First-principles data

| compound | space group | functional | result |
|---|---|---|---|
| Ti2NbV3N6 | R3 | DFT-PBEsol | density of states within about 0.4 eV of the Fermi level 0.545 states/eV per atom; shear modulus (Hill average) 215.7 GPa; Young's modulus (Hill average) 527.8 GPa; elastic constant C11 534.3 GPa; elastic constant C12 160.3 GPa; elastic constant C13 194.8 GPa |
| pyrite-type SiAs<sub>2</sub> | Pa-3, No. 205 | DFT-r2SCAN | density of states within about 0.4 eV of the Fermi level 0.149 states/eV per atom |